Simulation summary

compound  system  theory  remark  surface work function prior to functionalisation [eV]
bare Cu(111) substrate  ordered monolayer of the alcohol C18H38O (R-OH → RO* + ½ H2, R = octadecyl), grafting density 4.55 molecules/nm², 1 per simulation cell  optB88-vdW on rev-vdW-DF2 geometries  not checked against measurements; noisy by about 0.05 eV  5.08